DFT results

Y-doped wurtzite Al₀.₆₇Sc₀.₃₃N with Y on 16.7% of cation sites, (0001)-oriented film at +2% biaxial strain, single Al₂₄Sc₁₆Y₈N₄₈ special quasirandom structure, monodomain by r2SCAN+rVV10 (remark: this method missed its lab check) → piezoelectric strain coefficient d33,f of a clamped thin film, normal to the film plane 24.19 pm/V